Computed values

[r2SCAN] InGaZnO4 in a low-density amorphous state at 4.75 g/cm³, O atom (of a hydroxyl; neighbours Zn at 2.00 Å (which has 4 O), Ga at 2.17 Å (5 O), In at 2.17 Å (5 O); H at 0.977 Å; 0.98 Å from the defect) at interstitial H (charge -1; as a hydroxyl; nearest metals Zn at 2.3 Å, In at 2.6 Å, In at 2.7 Å, In at 2.8 Å and Ga at 2.9 Å) (remark: not checked against measurements; a learned potential made the glass; metals trap two of the electrons, and in HSE06 such forms are almost never as stable as charge +1; includes a lasting rearrangement of the glass; without the cell's charged background, about 0.2 eV higher per unit of positive charge; with the core hole its sign may differ): O 1s binding energy shift without final-state effects, relative to the O average in the defect-free film = 0.64 eV, initial-state oxygen 1s core-electron binding energy minus that of the same atom without the defect = 0.22 eV